[HSEsol] MgCd4ZnSe6 (#8), V_Cd^{0} defect (site 4 of 4), calculated in a cell of 36 atoms: computed widest gap in the density of states around E_F = 1.435 eV, largest on-site spin moment = 0.269 μB
[GGA-PBEsol] KNa5Au2O2 (#139) (remark: doubtful: the cell and its end members may not have kept one structure): mixing energy relative to K3AuO and Na3AuO in the Pm-3m structure = 14.11 meV atom⁻¹